{"compound": "the reaction MoH2Cp2* → MoH2(cyclo[CCHCHCHCH])(Cp)* + H* on Mo(321) precovered with 10.8 O per nm²", "system": "1.67 nm² cell", "method": "optB88-vdW//rev-vdW-DF2", "remark": "the same calculation in rev-vdW-DF2 missed its lab check on clean surfaces' barriers; an adsorbate's ring lies on the surface, and has nearly left its metal; an adsorbed state may be short-lived; it may split as it lands; the barrier may be too low, as DFT didn't follow the whole path; the path may rise further; only an estimate, as no saddle converged", "activation barrier from the adsorbed reactant [eV]": 0.33}
{"compound": "the reaction CCCHCHCO* → CCHCHCC* + O* on Ir(100)", "method": "rev-vdW-DF2", "remark": "this method missed its lab check", "activation barrier from the adsorbed reactant [eV]": 0.80}
{"compound": "the reaction SiHCH2CHCH2* → SiCH2CHCH2* + H* on Ni/Si-terminated NiSi(010) (axes b < a < c)", "method": "optB88-vdW//rev-vdW-DF2", "remark": "the same calculation in rev-vdW-DF2 missed its lab check", "activation barrier from the adsorbed reactant [eV]": 0.66}
{"compound": "dissociative step O₂* → 2 O* on the Rh(211) slab precovered to 1.7 hfac nm⁻²", "system": "1.78 nm² cell, hfac: hexafluoroacetylacetonate", "method": "rev-vdW-DF2", "remark": "this method missed its lab check on clean surfaces' barriers; the layer has a lower arrangement that the search missed; the search may have missed a lower arrangement of the layer", "activation barrier from the adsorbed reactant [eV]": 0.23, "reverse activation barrier from the separately adsorbed products [eV]": 2.81}
{"compound": "splitting of surface-bound WOF₄ into adsorbed WOF₃ and one fluorine adatom on the silicon-terminated (112) face of tetragonal WSi₂ precovered with 6.4 chlorine atoms per square nanometer", "system": "in-plane cell area 1.24 nm²", "method": "RPBE//rev-vdW-DF2", "remark": "the surface itself rearranges; the layer has a lower arrangement that the search missed; may include a further rebuilding of the surface; the reactant is unbound in this method, so this means little", "activation barrier from the adsorbed reactant [eV]": 0.96}
{"compound": "surface reaction AlH₃Cl* → AlH₂Cl* + H* over θ-CuAl₂(101) (Al/Cu termination)", "method": "optB88-vdW//rev-vdW-DF2", "remark": "the same calculation in rev-vdW-DF2 missed its lab check", "activation barrier from the adsorbed reactant [eV]": 0.28}
{"compound": "acetylacetonate ligand loss from AlH₂(acac)* on Al-terminated NiAl(100), leaving AlH₂* and acac* on the surface", "system": "acac: acetylacetonate", "method": "rev-vdW-DF2", "remark": "this method missed its lab check; a bond is so stretched that an adsorbate may be little more than its pieces", "activation barrier from the adsorbed reactant [eV]": 0.91}
{"compound": "reaction H2* → 2 H* on Ni-terminated δ-Ni2Si(100) (axes b < a < c) precovered with 5.7 Cl per nm²", "system": "in-plane cell area 1.05 nm²", "method": "RPBE//rev-vdW-DF2", "remark": "the barrier may be too high, as the path starts above the reactants' lowest state", "activation barrier from the adsorbed reactant [eV]": 0.47, "reverse activation barrier from the separately adsorbed products [eV]": 0.49, "energy of the transition state relative to the gas-phase reactant [eV]": 0.18, "energy of the transition state less that on the clean surface, both relative to the gas [eV]": 0.08}
{"compound": "breakdown of CHNC already adsorbed on Co/Si-terminated CoSi₂(110) into CH* and CN*", "method": "r2SCAN+rVV10//rev-vdW-DF2", "remark": "the same calculation in rev-vdW-DF2 missed its lab check", "activation barrier from the adsorbed reactant [eV]": 1.26}
{"compound": "reaction Hf(CH3)2(Cp)* → Hf(CH3)(Cp)* + CH3* on Hf/N-terminated HfN(100)", "method": "r2SCAN+rVV10//rev-vdW-DF2", "remark": "the same calculation in rev-vdW-DF2 missed its lab check; the saddle has no imaginary mode on a rigid slab", "activation barrier from the adsorbed reactant [eV]": 0.67}
{"compound": "formation of Ru(CH₂CHCHCH₂)(CO)₂* and CO* from Ru(CH₂CHCHCH₂)(CO)₃* on ruthenium (0001) precovered with CH₂CHCHCH₂ at an areal density of 1.9 × 10¹⁴ cm⁻²", "system": "in-plane cell area 1.59 nm²", "method": "r2SCAN+rVV10//rev-vdW-DF2", "remark": "the same calculation in rev-vdW-DF2 missed its lab check on clean surfaces' barriers; a ligand is bound by another atom than usual", "activation barrier from the adsorbed reactant [eV]": 0.63}
{"compound": "SiH₄(ads) → SiH₃(ads) + H(ads) on iPr-amd-precovered (1.3 nm⁻²) Co/Si-terminated CoSi(100)", "system": "1.56 nm² cell, iPr-amd: N,N'-diisopropylacetamidinate", "method": "RPBE//rev-vdW-DF2", "remark": "it may split as it lands; the saddle has no imaginary mode on a rigid slab; the saddle is mainly another motion than the bond's breaking", "activation barrier from the adsorbed reactant [eV]": 0.03}